Simulation summary

r²SCAN run on Y₃Ga₉Al₂(100) in Immm, top layer Y₃Ga₉Al₂, then Y₃Ga₉Al₂ finished: shift of the outer Y atoms toward the vacuum, relative to the slab midplane = -0.14 Å, shift of the outer Al atoms toward the vacuum, relative to the slab midplane = 0.04 Å
r2SCAN with HSE06 band edges run on CuAl₃As₂Se₂ in P4̄m2, H interstitial (Hᵢ) finished: trap level Et − Ev (1+/1-) = 0.87 eV, trap depth Ec − Et (1+/1-) = 1.16 eV
r2SCAN with HSE06 band edges run on Ge(SeO3)2 in P21/c, Cl on O's site, site 4e at 0.29 0.71 0.59 finished: no. of unpaired electrons for defect charge +1 = 0.00, no. of unpaired electrons for defect charge 0 = 1, no. of unpaired electrons for defect charge -1 = 0.00
HSE06 run on BaMoO₄(101) in I4₁/amd, top layer Ba, then 2 O, from the bulk band edges finished: VBM depth below vacuum = 6.60 eV